Computed values

compound & system & method & remark & greatest distance of any O atom from its ideal site [angstrom] \\
\hline
(Zn, Sb) co-doped rutile TiO$_2$ with 2 Zn and 4 Sb on Ti sites in 12 formula units & lowest arrangement found, stress-free, space group Cmmm & r²SCAN+rVV10 & not checked against measurements & 0.10 \\
perovskite (BaTiO$_3$)_8 cell with 1 O missing and In occupying 2 of the Ti positions & space group P1, fully optimized lattice, most stable atomic arrangement found & r²SCAN+rVV10 & not checked against measurements & 0.30 \\
perovskite-type SrZrO$_3$ with 2 Gd and 1 vacancy, both on the Sr sublattice, per 8 formula units & lowest-energy ordering sampled, stress-free Pm structure & r²SCAN+rVV10 & not checked against measurements & 0.67 \\